DFT results

| Compound | Symmetry | System | Functional | Remark | Result | lab value |
|---|---|---|---|---|---|---|
| Ca1 Cd4 Sb4 Sr1 | C2/m | - | PET-MAD-S 1.6 (machine-learned potential) | - | volume 29.8 Å³ per atom | - |
| Al3 Au3 Ni2 | P4mm | (110) facet, film thickness 11.5 Å | GGA-PBE | - | work function 4.53 eV | - |
| V2AlC MAX phase | - | (11-20) facet, film thickness 7.2 Å | GGA-PBEsol | - | density of states within about 0.2 eV of the Fermi level 0.739 states/eV per atom | - |
| Nb1 O4 V1 | I-4m2 | (100) facet, film thickness 3.9 Å | GGA-PBE | - | electron affinity 4.67 eV | - |
| Pd1 Se1 Te1 | P213 | - | r²SCAN | - | density 7.675 g/cm³; mean distance to the nearest neighbour 2.632 Å; lattice constant a 6.470 Å; mean distance from Te to its 4 nearest neighbours 2.697 Å; mean distance from Se to its 4 nearest neighbours 2.660 Å | - |
| Mo | - | (001) facet, film thickness 6.3 Å | MACE-MPA-0 (machine-learned potential) | - | surface energy 3.19 J/m² | Mo (bcc, Im-3m): mean surface energy 2.2 J/m² |
| Al1 As5 Ga2 In2 | R3m | (11-20) facet, film thickness 4.1 Å | GGA-PBEsol | - | ionization energy 5.29 eV | - |
| Co1 Mn1 Sn2 | Fm-3m | (110) facet, film thickness 8.9 Å | GGA-PBEsol | not the ground state | surface energy 0.45 J/m² | - |